Computed values

polar orthorhombic (Pca21) Hf0.5Zr0.5O2 with Sr on 3.12% of the cation sites and compensating vacancies on 1.56% of the O sites, (111) film at -1% biaxial strain, one quasi-random Zr16Hf15SrO63 cell, lowest unconstrained path found for polarization reversal in 32 formula units / HSE06 on r2SCAN+rVV10 geometries (remark: not checked against measurements) / switching barrier: 40.1 meV per formula unit
polar o-Hf0.5Zr0.5O2 with 3.12% of the cations replaced by Ba and 1.56% of the O sites left vacant as compensation, biaxially strained (-2%) (001) film, single Zr16Hf15BaO63 SQS, coherent polarization reversal, O-crossing path through Pbcm (cation planes traversed) / r2SCAN+rVV10 (remark: not checked against measurements) / switching barrier: 124.4 meV per formula unit / energy of the reversed state relative to the start, with the dopants left in place: 0.6 meV per formula unit / spontaneous polarization (half the charge switched along c): 62.1 μC/cm²
wz-AlN:Ca,Ti with 16.7% Ca and 16.7% Ti as percentages of all cation sites, (0001)-oriented film at +3% biaxial strain, single Al32Ca8Ti8N48 special quasirandom structure, lowest unconstrained polarization-switching path found for 48 formula units / GGA-PBEsol (remark: not checked against measurements) / switching barrier: 36.2 meV per formula unit
HfO2 (polar orthorhombic, No. 29) doped with Ba and Mo on 6.25% and 6.25% of the cation sites respectively, fully relaxed, one Hf28Ba2Mo2O64 SQS, uniform switching through the tetragonal P4_2/nmc structure / LDA (remark: not checked against measurements; the tetragonal structure is distorted) / switching barrier: 22.3 meV per formula unit / energy of the reversed state relative to the start, with the dopants left in place: -14.2 meV per formula unit / spontaneous polarization (half the charge switched along c): 52.9 μC/cm²